r2SCAN meta-GGA gives cobalt diarsenide in No. 43 a calculated minimum direct band gap of 0.56 eV. As measured, CoAs2 (P21/c) has a band gap of 0.35 eV (thermal gap, approximate).
r2SCANh predicts that α-CdSO4 in Pmn21 has a calculated minimum direct band gap of 5.35 eV, a D_calc of 4.74 g cm⁻³ and a formation energy ΔEcp relative to the most competing phases of -94 meV/atom. Experiment gives CdSO4 (Pmn21) a density of 4.691 g/cm³ (orthorhombic).
GGA-PBE predicts that Cs4NiAg2O2 in No. 139 has a calculated minimum direct band gap of 0.72 eV.
HSEsol gives Mg3CdS4 in No. 215 a calculated minimum direct band gap of 3.72 eV, a D_calc of 2.85 g cm⁻³ and a formation energy ΔEcp relative to the most competing phases of 47 meV/atom.